* [HfF(OH)5]²⁻(aq), octahedrally coordinated, singlet spin state: ωB97M-V/SMD//B3LYP-D4 with no outer waters intrinsic atomic orbital (IAO) charge of the Hf atom 1.66 e, IAO charge q(F) of the ligand atom -0.65 e, average IAO charge per hydroxide ligand -0.60 e, q_IAO(most positive H) 0.376 e
* gas-phase dissociation TaCl3(OMe) → TaCl3 + OCH3: B2GP-PLYP-D3(BJ)//ωB97X-D3(BJ) (remark: not checked against measurements; a ground state's spin is unsure) bond dissociation energy D_0 4.63 eV